DFT results

| Compound | Symmetry | Case | Theory | Remark | Result |
|---|---|---|---|---|---|
| a-InGaZnO (In:Ga:Zn = 1:2:1) | - | O atom (bonded to 2 Ga and 1 Zn at 1.85 to 1.97 Å), pristine, quenched model 6 | r2SCAN | such values missed their lab check; a learned potential made the glass | ¹⁷O quadrupolar coupling constant C_Q 5.50 MHz; η (EFG) 0.46 |
| the reaction SiHCl3* → SiCl3* + H* on Si-terminated tetragonal MoSi2(112) precovered with 1.8 C6H6 per nm² | - | 1.65 nm² cell | RPBE//rev-vdW-DF2 | only an estimate, as no saddle converged; the reactant is unbound in this method, so this means little | reaction barrier measured from the adsorbed reactant 0.76 eV |
| alpha-cristobalite SiO2 (101) surface carrying 4.9 × 10¹⁴ single silanols/cm² | - | band of the symmetric N-C stretch of CH3 bonded to N (mixed with the N-N stretch of NH bonded to Hf and N; one mode per cell) at the reacting site after the step O-HfCl3* + Me2NNH2 → O-HfCl2(NHNMe2)* + HCl (earlier: HfCl4 binds at O-H and loses Cl as HCl), supercell cross-section 1.6 nm² | rev-vdW-DF2 | the product may have lower forms | mean length of the bonds involved in the stretch 1.475 Å |
| clean RuAl(110) surface | - | ordered monolayer of the thiol C6H5F9S (R-SH → RS* + ½ H2, R = 1H,1H,2H,2H-perfluorohexyl) | r2SCAN+rVV10 on rev-vdW-DF2 geometries | not checked against measurements; r2SCAN+rVV10's magnetism here may be an artefact; a small difference, which magnifies errors | differential reaction energy per molecule from 2.28 to 2.66 molecules/nm² (negative = favorable) -3.3 eV; differential reaction energy per molecule from 2.66 to 3.19 molecules/nm² (negative = favorable) -3.1 eV |
| the aqueous cleavage of the Ge-Ge bond of Ge(GeH3)(OH)2-GeH3 (a cluster model of germanium) by water | - | 6 further explicit waters, in pure water, direct path with no adduct | PBE0-D3(BJ)/SMD//B3LYP-D4 | this method missed its lab check | G_rel of the reactant complex (RC) at 25 °C, with the infinitely separated reactants set to zero 3.5 kJ/mol; first-step activation free energy measured from the separated reactants (Ge–O formation with Ge–Ge scission and H transfer, 25 °C) 122.9 kJ/mol; G(intermediate) − G(separated reactants) at 25 °C (bond broken, new group on the center) 116.9 kJ/mol; relative Gibbs energy of the post-reaction complex (25 °C, separated reactants as zero) 11.9 kJ/mol |
| ordered Hf0.5Zr0.5O2 | Pc | complex of a Mg-for-Hf substitution and a Ti-for-Hf substitution, polar o-phase, (001) planes stacked Hf/Zr/Hf/Zr, q = -1, spin state S = 1/2, local symmetry ~C1 | DD-PBE0 on HSE06 geometries | this charge is never the stable one | total hafnium spin population -0.01 electrons; total magnesium spin population 0.00 electrons; total oxygen spin population 1.03 electrons; total titanium spin population 0.00 electrons; total zirconium spin population -0.02 electrons |
| short-circuited Pt(001)/BaTiO3(001)/Pt(001) capacitor with a tetragonal P4mm film | - | BaO-terminated, 17 cation planes thick, fcc Pt electrodes lattice-matched to the film, sharp monodomain model, top interface's terminal cations fully replaced by Sr, P pointing up, toward the top interface | LDA on r2SCAN+rVV10 geometries | the same calculation in HSE06 missed its lab check | electron barrier Φe at the interface with negative bound polarization charge 0.50 eV; electron injection barrier at the electrode to which the polarization points 0.33 eV; Φp (P pointing away from the interface) 1.27 eV; φBp at the interface where P points from the film into the electrode 1.44 eV |
| Si dangling bond (backed by three Si) with added NH2 near the interface of nitrided SiO2 on Si(001) | - | d_int = 1.4 Å (in Si, from interface #1) | HSE06 | one site in one model; the site was built around H, so may be tight; a lower structure may be missing; its depth differs with its charge; not checked against measurements | EB vs. free NH2 radical, positive if bound, constant charge 0 3.74 eV; binding energy (bound if positive) w.r.t. the free NH2 radical, p-type limit with EF at the VBM of Si 3.74 eV; E_bind (gas-phase NH2 radical reference, >0 = bound), EF at midgap of Si 3.74 eV; ΔEb (positive if bound) vs. free •NH2, EF = Ec of Si 3.43 eV |
| clean (111) surface of Pt | - | reaction SiH2Cl* → SiH2* + Cl* (further dissociation; following SiH2Cl2 → SiH2Cl* + Cl*; the grafted Si is bonded to one Pt of the surface), periodic surface cell, 1.07 nm² | transition-state theory on r2SCAN+rVV10 | not checked against measurements; its electronic state is in doubt | log10 of k in 1/s for the activated step at a temperature of 100 °C 7.1; log10 of k in 1/s for the activated step at a temperature of 200 °C 8.3; log10 of k in 1/s for the activated step at a temperature of 300 °C 9.0; log10 of k in 1/s for the activated step at a temperature of 400 °C 9.5 |
| wurtzite AlN | P63mc | Be on Al's site, charge 0, spin 1/2, about C3v symmetry, nucleus: Al with 4 N at 1.87 to 1.90 Å, 1.89 Å from the atom with the most spin, mean of 3 alike | PBEsol on HSE06 geometries | the isotropic part lacks core polarization | isotropic component of the aluminum-27 hyperfine interaction -21.2 MHz; ²⁷Al anisotropic hyperfine constant b (A∥ = a + 2b) 0.78 MHz |
| β-gallium(III) oxide | C2/m | complex of a Zn-for-Ga substitution and a Zn-for-Ga substitution, charge -1, spin 1/2, on the Ga site with 4 O at a mean 1.84 Å and the Ga site with 4 O at a mean 1.84 Å, about Cs symmetry, nucleus: Ga with 6 O at 1.95 to 2.02 Å, 3.46 Å from the atom with the most spin | PBEsol on HSE06 geometries | the isotropic part lacks core polarization | A_iso(⁶⁹Ga) -10.8 MHz; ⁶⁹Ga anisotropic hyperfine parameter b (A∥ = a + 2b) 0.47 MHz |
| a-InGaO (In:Ga = 1:2) | - | Ga atom (bonded to 4 O at 1.80 to 1.93 Å), pristine, quenched model 8 | HSE06 on r2SCAN geometries | such values missed their lab check; a learned potential made the glass | ⁷¹Ga QCC (C_Q) 23.5 MHz |
| reaction SiH3Cl* → SiH3* + Cl* on Si-terminated IrSi(011) (axes b < a < c) precovered with 4.4 PF3 per nm² | - | cell cross-section 1.57 nm^2 | r2SCAN+rVV10//rev-vdW-DF2 | the same calculation in rev-vdW-DF2 missed its lab check on clean surfaces' barriers; an adsorbed state may be short-lived; only an estimate, as no saddle converged | reverse activation energy relative to the separately adsorbed products 1.13 eV |
| W solute at the Rh(111)∥bcc-Ta(110) CSL interface | - | 0.75 nm² of interface per solute atom, supercell with 6:5 surface cells, rotation angle 19.5°, in-plane strains in Ta of -0.4% and -2.4% | r2SCAN | this method missed its lab check; an idealized interface, with no sites tried inside the Ta; the host has moments that may be an artifact; the conductor would break within itself first | change in ideal work of separation per segregant atom, Rice-Wang thermodynamic model, segregant on the Ta fracture surface (negative if embrittling) 2.91 eV; change in work of separation per unit area (solute on the Ta fracture surface) 0.62 J m-2 |
| amorphous HfO2 with 6.7 OH per nm² | - | N atom (in C4H13HfN2O; bonded to 2 C and Hf) of the adsorbed product of the step O-Hf(NMe2)3* + H2O → O-Hf(NMe2)2(OH)* + HNMe2 (earlier: Hf(NMe2)4 binds at O-H and loses NMe2 as HNMe2), coverage 0.84 per nm² | PBEsol ΔSCF on r2SCAN+rVV10 geometries | not checked against measurements; one small patch, and a learned potential made the glass; the product may have lower forms | N 1s ΔBE (ref.: N bound to 2 C and 1 Hf in gaseous Hf[N(CH3)2]4) -0.57 eV |
| single Fe adatom at a densely packed step edge of Ir(100) | - | - | transition-state theory on r2SCAN+rVV10 | this method missed its lab check on barriers | Γ_edge per path for hops along the step foot at 25 °C 0.57 s⁻¹; Γ_edge per path for hops along the step foot at 100 °C 240 s⁻¹; Γ_edge per path for hops along the step foot at 250 °C 240000 s⁻¹; Γ_edge per path for hops along the step foot at 400 °C 1.1e+07 s⁻¹ |
| hydroxylated (0001) slab of hexagonal La2O3 (OH coverage: 10.0 nm⁻²) | - | O atom (in CHO2; bonded to C, and to La of the surface; accepting an H bond from O) of the adsorbed product of the step OH* + HCOOH → O2CH* + H2O, 0.83 nm⁻² coverage | r2SCAN ΔSCF on r2SCAN+rVV10 geometries | its lab check passed, but had no case like this; one of several forms of this termination; the surface is metastable, as it has a lower form; the product may have lower forms; a little less sure, as it converged slowly | O 1s core ionization energy (relative to the vacuum level of the surface with no adsorbate, calibrated using one experimental peak) 535.90 eV |
| hydroxylated monoclinic ZrO2(001), with 7.5 bridging OH per nm² | - | reaction O-H* + O-Ta(NMe2)4* → (O)2Ta(NMe2)3* + HNMe2 (later ligand exchange; following O-H* + Ta(NMe2)5 → O-Ta(NMe2)4* + HNMe2; the grafted Ta is bonded to two O of the surface), 1.07 nm² cell | rev-vdW-DF2//r2SCAN+rVV10 | not checked against measurements; other bonds change too | reaction energy to the separated products -0.02 eV; ΔE_des (gaseous product) 0.53 eV |
| (0001) face of bare rhenium | - | ordered monolayer of the carboxylic acid C11H5F17O2 (R-COOH → RCOO* + ½ H2, R = 1H,1H,2H,2H-perfluorodecyl), 3.05 molecules/nm², 1 per cell | optB88-vdW on rev-vdW-DF2 geometries | not checked against measurements; noisy by about 0.05 eV | WF of the uncoated surface 5.25 eV |
| fluorite cerium dioxide | - | Pd interstitial, μi = μi(pure element) for every species | HSE06 | a lower state may be missing; a hybrid suits this metal reservoir poorly; not checked against measurements | ΔHf (EF = E_VBM + Eg/2) 2.17 eV; defect charge state q (EF at midgap) 2 e; E_f(q = +4, EF = E_VBM) -4.06 eV; E_f(q = +2, EF = E_VBM) -1.46 eV; E_f(q = +1, EF = E_VBM) 0.93 eV; E_f(q = 0, EF = E_VBM) 3.79 eV |
| titanium nitride (TiN) | Fm-3m | unsupported 5.08-nm-thick nanosheet with (100) faces, made, 24-monolayer film, J ∥ [011], 300 K | r2SCAN | not checked against measurements | Sharvin conductance per unit width 79.7 G₀/nm; Sharvin conductance per unit area 1.21 ×10¹⁵ S/m²; (G_bal/A)/(G_bal/A)_bulk 0.967; σ/σ_bulk (same constant τ) 0.927 |
| bare Si(100), with buckled dimers (p(2×2)) | - | reaction SiH2Cl2 → SiH2Cl* + Cl* (dissociative adsorption), 1.18 nm² cell | transition-state theory on rev-vdW-DF2//r2SCAN+rVV10 | r2SCAN+rVV10 missed its lab check on barriers; a barrierless path may exist | log10 of the first-order rate constant in s⁻¹ for barrier crossing from the adsorbed state at 400 °C 11.2 |
| a-InZnO (In:Zn = 1:5) | - | O atom (bonded to 4 Zn; 3.86 Å from the defect) at an O vacancy holding two H (charge +2; as one H on metal and a hydroxyl; the missing O was bonded to 4 Zn; nearest metals Zn at 1.7 Å, Zn at 2.0 Å, Zn at 2.2 Å, Zn at 2.6 Å and In at 3.1 Å) | r2SCAN | not checked against measurements; a learned potential made the glass; includes a lasting rearrangement of the glass; without the cell's charged background, about 0.2 eV higher per unit of positive charge; with the core hole its sign may differ | O 1s binding energy shift in the initial-state approximation, relative to the O mean in the pristine film 0.13 eV; initial-state O 1s core-level shift (CLS) from the same atom's binding energy in the pristine structure 0.13 eV |
| reactant complex of the gas-phase abstraction Ru(cymene)(chd) + CH3 → Ru(cyclo[C(CH(CH2)(CH3))CHCHC(CH3)CHCH])(chd) + CH4 | - | doublet; chd: 1,3-cyclohexadiene, cymene: p-cymene | ωB97X-D3(BJ) | - | C–H distance (bond broken in the reaction) 1.10 Å; Mayer bond index of the C-H bond that the reaction cleaves 0.96; r(C–H) for the bond made in the reaction 3.82 Å; Mayer bond index of the C-H bond that the reaction creates 0.00 |
| process S(O)2(OH)(OOH) + SiH3(GeH3) → H2SO4 + SiH2(OH)(GeH3) in the aqueous phase | - | 1 M undissociated species in pure water, implicit solvent only | r2SCAN-D4/SMD//B3LYP-D4 | checked against only a few measurements | reaction Gibbs energy ΔrG at 25 °C -417.7 kJ/mol |
| Al vacancy near the interface of Si3N4 on polar Al0.25Ga0.75N surfaces | - | 5.8 Å deep in Al0.25Ga0.75N, measured from interface 1 (metal-polar (0001) face of Al0.25Ga0.75N against Si3N4), 4 N neighbours | HSE06 | one site in one model; a metastable level; the defect moves or rebonds away from this site; a broken-symmetry spin state; this method missed its lab check; includes rebonding | ET,vert(+2→+1) − EV(Al0.25Ga0.75N) 2.15 eV; structural relaxation energy after vertical charging, q = +2 to q = +1 1.33 eV; ΔQ = (Σ mi ΔR_i²)^½ between charge states +2 and +1 10.1 amu^½ Å |
| Ru diffusion along the coincidence interface of Rh(111) with O-terminated α-quartz SiO2(0001) | - | matched at 13:4 surface cells, rotated by 13.9°, SiO2 strained by -1.5% and -1.5% | PBEsol | the same calculation in r2SCAN missed its lab check; an idealized interface | ΔE_sub of Ru relative to the most stable Ru state there 0.22 eV; energy of the Ru–vacancy complex on Rh sites above the most stable Ru configuration there 0.00 eV; energy of the Ru interstitial/interstitialcy relative to the lowest-energy Ru configuration there 1.43 eV |
| gallium antimonide (GaSb) | F-43m | recoil event initiated on the gallium sublattice, E_recoil = 11.9 eV, single run, T = 0 K, N = 144 atoms, CN = 4 (Sb), PKA direction [1 1 0.17], 28° off the PKA→Sb bond vector, impact parameter b = 0.5 Å to Ga 4.3 Å ahead | r2SCAN molecular dynamics | - | potential energy relative to the perfect crystal at 6.95 fs 0.73 eV; potential energy relative to the perfect crystal at 8.97 fs 1.26 eV; potential energy relative to the perfect crystal at 13.2 fs 2.82 eV; potential energy relative to the perfect crystal at 17.86 fs 4.71 eV; potential energy relative to the perfect crystal at 26.37 fs 4.87 eV; potential energy relative to the perfect crystal at 38.72 fs 2.66 eV |
| bare amorphous InGaZnO4 | - | band of the antisymmetric Al-C stretch of CH3 bonded to Al (mixed with the skeletal bend at Al bonded to two C and two O; one mode per cell) at the reacting site before the step AlMe2* → AlMe* + Me* (earlier: AlMe3 monomer dissociates at its bond to Me), 1.2 nm² cell | PBEsol | such values missed their lab check in r2SCAN+rVV10; one small patch, and a learned potential made the glass | vibrational frequency in the harmonic approximation 653 cm^-1 |
| a-InGaZnO (In:Ga:Zn = 1:4:1) | - | O atom (bonded to 1 In and 3 Ga; 2.36 Å from the defect) at an O vacancy (charge 0; the missing O was bonded to 1 In, 1 Ga and 2 Zn; nearest metals Zn at 1.7 Å, In at 1.7 Å, Zn at 1.8 Å, Ga at 2.4 Å and Ga at 3.6 Å) | LAK on r2SCAN geometries | such values missed their lab check; a learned potential made the glass | ¹⁷O quadrupolar coupling constant C_Q 3.81 MHz |
| a-InGaZnO (In:Ga:Zn = 5:1:6) | - | O atom (bonded to 2 In and 2 Zn; 3.37 Å from the defect) at an O vacancy (charge 0; the missing O was bonded to 1 In and 2 Zn; nearest metals In at 1.3 Å, Zn at 1.7 Å, Zn at 2.7 Å, Zn at 2.8 Å and Zn at 3.2 Å) | r2SCAN | not checked against measurements; a learned potential made the glass; includes a lasting rearrangement of the glass; with the core hole its sign may differ | O 1s binding energy shift in the initial-state approximation, relative to the O mean in the pristine film 0.29 eV; initial-state O 1s core-level shift (CLS) from the same atom's binding energy in the pristine structure -0.04 eV |
| zinc-blende ZnSe | - | complex of an In-for-Zn substitution and a vacant Se site, ground-state configuration in each charge state | HSE06 | not checked against measurements | change in defect formation energy at -1.5% volumetric strain under hydrostatic deformation, charge state -1, Fermi level at the VBM -94 meV; change in defect formation energy at +1.5% volumetric strain under hydrostatic deformation, charge state -1, Fermi level at the VBM 71 meV; formation energy relative to the unstrained crystal at -2% biaxial strain in the (001) plane, most stable orientation, defect charge -1, Fermi energy at the valence band edge -402 meV; formation energy relative to the unstrained crystal at +2% biaxial strain in the (001) plane, most stable orientation, defect charge -1, Fermi energy at the valence band edge -116 meV; ΔE_form (-1% strain, uniaxial stress ∥ [110], q = -1, EF at VBM, most stable orientation) -129 meV; ΔE_form (+1% strain, uniaxial stress ∥ [110], q = -1, EF at VBM, most stable orientation) -44 meV |